Calculated properties

Formula	Symmetry	Case	Theory	BSE refractive index at 589 nm	observed
rock-salt AlN	-	-3.6% biaxial strain parallel to (001)	HSE06+BSE	2.344	unstrained AlN (wurtzite, P63mc): refractive index 2.15 (300 K, infrared)
MgZnO2	No. 141	P = 2.5 GPa	HSE06+BSE	1.967	-
CaSc2SnO6	R3	-	HSE06+BSE	2.122	-
NaAg3ZrSe4	No. 215	-	G0W0+BSE	2.582	-
K3RbI4	No. 65	-	HSE06+BSE	1.915	-
Mg2ZnCdS4	I-4	-	HSE06+BSE	2.410	-
Ruddlesden-Popper Ba2SnO4	-	-	G0W0+BSE	2.092	-
monoclinic HfO2	-	[100], [010] shear strain component = +3%	HSE06+BSE	2.219	HfO2 (monoclinic, P21/c): refractive index 1.88 (film, at 630 nm, sputtered 120 min, 410 nm thick, spectrophotometry)
cubic perovskite BaZrO3	-	-1% uniaxial strain parallel to [001]	G0W0+BSE	2.239	-
SnHf2SiO8	Immm	on the lattice of SnGe2SiO8	HSE06+BSE	1.998	-
GaAlO3	No. 160	P = 1 GPa	HSE06+BSE	1.922	-
MgAl2GeO6	R3	-	HSE06+BSE	1.885	-
YGaAlN3	No. 186	at the lattice parameters of ScGaAlN3	HSE06+BSE	2.530	-
β-Si3N4	-	[0001], [11-20] shear strain component = +3.38%	HSE06+BSE	2.146	Si3N4 (β, P63/m): refractive index 2.05 (at 589 nm, least principal value, depends strongly on additives or impurities)
SrCaCl4	No. 123	1/1 SL	HSE06+BSE	1.928	-
rock-salt SrO	-	-2.4% biaxial strain parallel to (110)	HSE06+BSE	2.080	unstrained SrO (Fm-3m): refractive index 1.87 (average index)